Calculated properties

## HgSi₄ (Fmmm)
PBEsol results
average DOS within approximately ±0.4 eV of the Fermi level: 0.335 states/eV per atom
Γ-point frequency of the computational cell's topmost phonon branch: 433.9 cm⁻¹

## Cr₂LaKO₆ (P4/mmm), at 8 GPa
PBE results
remark: doubtful
minimum optical phonon frequency ω_min at the Γ point (imaginary modes negative): 129.7 cm⁻¹